Calculated properties

## LiSrP [P-6m2], -2.4% biaxial strain in the (11-20) plane
mBJ results
calculated electronic band gap: 1.7 eV

## NaBC [P-6m2]
r2SCAN results
remark: without LO-TO splitting
top zone-centre optical mode: 1075 cm⁻¹

## trigonal BaTa2S6 [P-31m]
SevenNet-l3i5 (machine-learned potential) results
remark: without LO-TO splitting
top zone-centre optical mode: 368 cm⁻¹

## rhombohedral ordered CdS0.4Se0.6 [R-3m]
LDA results
DOS near EF (about ±0.2 eV): 0.246 states/eV per atom

## tetragonal Sc5Co4Pd [P4/mmm]
r2SCAN results
remark: doubtful: the cells may be in different spin or electronic states, so their differences needn't come from the stated change
DOS near EF (about ±0.2 eV): 0.482 states/eV per atom

## rhombohedral ordered In0.8Al0.2As0.2Sb0.8 [R3m]
r2SCAN results
atomic volume: 33 Å³/atom

## trigonal K2AgRhH6 [P-3m1]
r2SCAN results
remark: without LO-TO splitting
top zone-centre optical mode: 1838 cm⁻¹

## tetragonal Hf2PdSb3 [P-4m2]
LDA results
atomic volume: 21 Å³/atom

## tetragonal TiLi [P4/nmm]
PBEsol results
atomic volume: 18 Å³/atom

## tetragonal ordered Sn2.5Ge0.5C2 [I-4m2]
r2SCAN results
frequency of the lowest Γ-point optical mode (negative values denote imaginary frequencies): 53.23 cm⁻¹

## monoclinic ordered Cd0.25Hg0.5Zn0.25Te0.25S0.75 [Cm]
HSE06 results
electron effective mass: 0.09 m_0

## tetragonal AgBiF4 [I41/amd]
r2SCAN results
static dielectric constant ε0: 38